formula, space group, case, method, remark, result
CdTe (cadmium(II) telluride), "F-43m, cubic", "H_i at the 30° Cd-core Shockley partial, Burgers vector 1/6⟨112⟩, line along ⟨110⟩, glide plane (111), core structure: glide set, unreconstructed, one defect per 18.5 Å of line", HSE06 on r²SCAN geometries, "not checked against measurements; includes the potential of a charged line, which depends on the cell", (+1/-1) transition level above the bulk valence band maximum for the defect at the dislocation core 0.45 eV
Si (elemental silicon), "Fd-3m, cubic", "substitutional Ag on the Si site at the 30° Shockley partial dislocation, Burgers vector 1/6⟨112⟩, line along ⟨110⟩, glide plane (111), core structure: glide set, with its core atoms paired along the line, one defect per 15.4 Å of line", r²SCAN, not checked against measurements, (0/-1) transition level above the bulk valence band maximum for the defect at the dislocation core 0.32 eV; bulk defect level (+1/0) above Ev 0.08 eV; bulk defect level (0/-1) above Ev 0.55 eV
GaAs, F-43m, "As vacancy at the As core of the Frank partial of vacancy type, Burgers vector 1/3⟨111⟩, line along ⟨110⟩, fault plane (111), lowest core structure found, one defect per 16.0 Å of line", HSE06 on r²SCAN geometries, "not checked against measurements; includes the potential of a charged line, which depends on the cell", (+1/0) transition level above the bulk valence band maximum for the defect at the dislocation core 0.76 eV; (0/-1) transition level above the bulk valence band maximum for the defect at the dislocation core 0.92 eV
SiC (carborundum), "P63mc, hexagonal", "beryllium replacing silicon at the carbon-core 90° Shockley partial basal dislocation, 4H polytype, Burgers vector 1/3⟨1-100⟩, line along ⟨11-20⟩, glide plane (0001), core structure: glide set, with the double-period reconstruction, one defect per 12.3 Å of line", r²SCAN, not checked against measurements, (0/-1) transition level above the bulk valence band maximum for the defect at the dislocation core 0.80 eV; (-1/-2) transition level above the bulk valence band maximum for the defect at the dislocation core 1.64 eV; bulk defect level (0/-1) above Ev 0.14 eV; bulk defect level (-1/-2) above Ev 0.81 eV
AlAs (aluminium arsenide), "F-43m, cubic", "Mn-on-Al substitution at the As-core perfect 60° dislocation, Burgers vector 1/2⟨110⟩, line along ⟨110⟩, glide plane (111), core structure: glide set, with a 5/7 ring and a single period, one defect per 16.1 Å of line", r²SCAN, "not checked against measurements; includes the potential of a charged line, which depends on the cell", (+2/+1) transition level above the bulk valence band maximum for the defect at the dislocation core 0.57 eV; (+1/0) transition level above the bulk valence band maximum for the defect at the dislocation core 0.83 eV; (0/-1) transition level above the bulk valence band maximum for the defect at the dislocation core 0.86 eV
AlN (aluminium nitride), "P63mc, hexagonal", "germanium on the aluminum sublattice at a threading mixed dislocation with b = 1/3⟨11-23⟩, Burgers vector 1/3⟨11-23⟩, line along [0001], glide plane (1-100), lowest core structure found, one defect per 10.0 Å of line", r²SCAN, not checked against measurements, (+1/-1) transition level above the bulk valence band maximum for the defect at the dislocation core 2.39 eV; bulk defect level (+1/-1) above Ev 4.15 eV
GaSb (gallium(III) antimonide), "F-43m, cubic", "Te_Sb at the Sb core of the 90° Shockley partial dislocation, Burgers vector 1/6⟨112⟩, line along ⟨110⟩, glide plane (111), core structure: glide set, with the double-period reconstruction, one defect per 17.3 Å of line", r²SCAN, "not checked against measurements; includes the potential of a charged line, which depends on the cell", (-1/-3) transition level above the bulk valence band maximum for the defect at the dislocation core 0.24 eV
GaP (gallium monophosphide), "F-43m, cubic", "Si_P at the perfect screw dislocation, Burgers vector 1/2⟨110⟩, line along ⟨110⟩, core structure: glide set, reconstructed with a double period, one defect per 15.4 Å of line", r²SCAN, not checked against measurements, (+1/-1) transition level above the bulk valence band maximum for the defect at the dislocation core 0.43 eV; bulk defect level (0/-1) above Ev 0.08 eV
InP (indium monophosphide), "F-43m, cubic", "substitutional Ge on the In site at the P-core 30° Shockley partial, Burgers vector 1/6⟨112⟩, line along ⟨110⟩, glide plane (111), core structure: glide set, with its core atoms paired along the line, one defect per 16.7 Å of line", r²SCAN, "not checked against measurements; includes the potential of a charged line, which depends on the cell", (+1/-1) transition level above the bulk valence band maximum for the defect at the dislocation core 0.79 eV
ZnSe (zinc monoselenide), "F-43m, cubic", "V_Se defect at the 30° Shockley partial with Se core, Burgers vector 1/6⟨112⟩, line along ⟨110⟩, glide plane (111), lowest core structure found, one defect per 16.0 Å of line", HSE06 on r²SCAN geometries, "not checked against measurements; includes the potential of a charged line, which depends on the cell", (+2/0) transition level above the bulk valence band maximum for the defect at the dislocation core 1.87 eV
AlSb (aluminium antimonide), "F-43m, cubic", "Te_Sb at the Sb core of the 30° Shockley partial dislocation, Burgers vector 1/6⟨112⟩, line along ⟨110⟩, glide plane (111), core structure: glide set, with its core atoms paired along the line, one defect per 17.5 Å of line", HSE06 on r²SCAN geometries, "not checked against measurements; includes the potential of a charged line, which depends on the cell", (+1/-1) transition level above the bulk valence band maximum for the defect at the dislocation core 0.45 eV